First-principles data

[DD-PBE0 on HSE06 geometries] wurtzite GaN, Re dopant on a Ga site, charge +3, spin 1/2, about Cs symmetry, nucleus: N with 1 Re at 1.86 Å and 3 Ga at 2.06 to 2.14 Å, 1.86 Å from the atom with the most spin: isotropic hyperfine parameter A_iso of ¹⁴N = -1.59 MHz, ¹⁴N dipolar HFCC A_dip (A∥ = A_iso + 2A_dip) = 2.73 MHz, net spin within the atom's Voronoi cell = 0.041 electrons
[r²SCAN on HSE06 geometries] wurtzite AlN [P63mc], Pd on Al's site, charge -1, spin 1, about Cs symmetry, nucleus: N with 3 Al at 1.81 to 1.85 Å and 1 Pd at 2.14 Å, 2.14 Å from the atom with the most spin, mean of 2 alike (remark: in a test radical the isotropic part was over 25% off the all-electron value): isotropic hyperfine parameter A_iso of ¹⁴N = 5.30 MHz, ¹⁴N dipolar HFCC A_dip (A∥ = A_iso + 2A_dip) = 2.47 MHz